{"formula": "H-terminated Ge(100)-(2×1) (one H per dimer atom)", "case": "etch step (*Ge)2(*GeH)Ge(OH) + HF(g) → (*Ge)(*GeH)GeF(OH) + *GeH (HF breaking the Ge-Ge back bond), computational cell spanning 1.28 nm² in the surface plane", "xc": "r²SCAN+rVV10", "d(Ge–F) of the new bond in the product [angstrom]": 1.76, "d(Ge–H) of the new bond in the product [angstrom]": 1.54}